First-principles data

PBEsol ΔSCF on r2SCAN+rVV10 geometries run on OH-terminated α-cristobalite SiO2(101) bearing 4.9 single Si–OH groups per square nanometer, C atom (in a molecule with no bond to the surface; bonded to 2 H and 2 C; C-C 1.49 to 1.52 Å) of intact adsorbed butanal, coverage 0.61 per nm² (remark: not checked against measurements; at best metastable, as a reacted form is lower) finished: core-level C 1s binding-energy shift (relative to C bonded to 2 H and 2 C in gaseous butanal, 1.50 and 1.52 Å from its heavy neighbours) = 0.07 eV